r2SCAN+rVV10 run on clean W(110) surface after uptake of 14.2 S atoms/nm², 0.85 nm^2 surface supercell (remark: a rebuilt layer, which a real surface needn't reach; from a provisional projection) finished: avg. ICOHP (W–W back bonds, intact), before modification, surface W binding 2 added S = -2.60 eV, ⟨ICOHP⟩ of intact W–W backbonds, after modification, surface W with 2 added S = -2.32 eV